DFT results

formula	case	theory	remark	result
Zn/Mo co-doped tetragonal ZrO2 (P42/nmc) with 6.25% Zn and 6.25% Mo on the cation sites	stress-free, one quasi-random Zr28Zn2Mo2O64 cell	r2SCAN+rVV10	the tetragonal cell is distorted, and is tetragonal only on average	effective coordination number of oxygen 3.1; mean bond distance of O to its bonded neighbours 2.102 Å
antipolar orthorhombic (Pbca) HfO2 with Si on 6.25% of the cation sites and Ce on 6.25% of the cation sites	stress-free, one quasi-random Hf28Si2Ce2O64 cell	r2SCAN+rVV10	-	effective coordination number of oxygen 3.1; mean bond distance of O to its bonded neighbours 2.085 Å
ZnO in the flat-layer P6_3/mmc-type hexagonal structure (planarity imposed), with Na on 8.33% and Al on 8.33% of cation sites	stress-free, one quasi-random Zn40Na4Al4O48 cell	r2SCAN+rVV10	-	effective coordination number of oxygen 4.3; mean bond distance of O to its bonded neighbours 2.010 Å
Si/Sn co-doped tetragonal ZrO2 (P42/nmc) with 3.12% Si and 3.12% Sn on the cation sites	stress-free, one quasi-random Zr30SiSnO64 cell	r2SCAN+rVV10	-	effective coordination number of oxygen 3.1; mean bond distance of O to its bonded neighbours 2.113 Å
antipolar orthorhombic (Pbca) HfO2 with Ba on 3.12% of the cation sites and Ta on 6.25% of the cation sites	stress-free, one quasi-random Hf29Ta2BaO64 cell	r2SCAN+rVV10	-	effective coordination number of oxygen 3.3; mean bond distance of O to its bonded neighbours 2.127 Å
tetragonal (P42/nmc) HfO2 with La on 9.38% of the cation sites and V on 9.38% of the cation sites	stress-free, one quasi-random Hf26La3V3O64 cell	r2SCAN+rVV10	the tetragonal cell is distorted, and is tetragonal only on average	effective coordination number of oxygen 2.8; mean bond distance of O to its bonded neighbours 2.068 Å
nonpolar orthorhombic Pbcn polymorph of Hf0.5Zr0.5O2 in which La occupies 3.12% of the metal positions and H occupies 1.56% of the anion positions	stress-free, one quasi-random Zr16Hf15LaO63H cell	r2SCAN+rVV10	-	effective coordination number of oxygen 2.9; mean bond distance of O to its bonded neighbours 2.090 Å; effective coordination number of hydrogen 2.8; mean bond distance of H to its bonded neighbours 2.106 Å
polar orthorhombic (Pca21) Hf0.5Zr0.5O2 with Y on 12.5% of the cation sites and compensating vacancies on 3.12% of the O sites	clamped to the polar phase's (111) plane at -2% biaxial strain, in its own lowest orientation, one quasi-random Hf14Zr14Y4O62 cell	r2SCAN+rVV10	-	effective coordination number of oxygen 3.4; mean bond distance of O to its bonded neighbours 2.136 Å